First-principles data

Task: estimate the PBEsol result for orthorhombic Ti$_5$Sb$_3$ (space group Pnma, #62).
Answer: total magnetic moment per atom 0.0 Bohr magnetons per atom

Task: estimate the PBEsol result for Ti2Ag (space group I4/mmm).
Answer: total magnetic moment per atom 0.0 Bohr magnetons per atom